Simulation summary

fully dehydroxylated α-quartz SiO2(0001) surface terminated by siloxane bridges, reaction ZrCp(NMe2)3 → Zr(C5H5)(NMe2)2* + NMe2* (dissociative adsorption), cell area 1.44 nm²
functional: HSE06-D3(BJ)//r2SCAN+rVV10 with a ωB97M-V cluster correction
remark: not checked against measurements
binding energy of the reactant to the surface (negative if bound): -0.81 eV